DFT results

Formula; Space group; Method; Calculated minimum direct band gap with spin-orbit coupling [eV]
RaV₂O₆; C222, #21; r2SCAN; 3.14
Ra₂AsBr; R3̄m, #166; r²SCAN+rVV10; 1.30
Hg₃(AsO₄)Br; P2₁3, #198; r2SCAN; 2.34
In₃ICl₂; I4/mmm, #139; r²SCAN+rVV10; 0.63
C₂₈H₂₆N₂Te₂; P1̄, #2; r²SCAN+rVV10; 1.42
Ca₂SI₂; R3̄m, #166; r²SCAN+rVV10; 3.48
ZrSeSI₂; P1̄, #2; r²SCAN+rVV10; 1.45
Mg3ZnPo4; P-43m; r²SCAN+rVV10; 0.51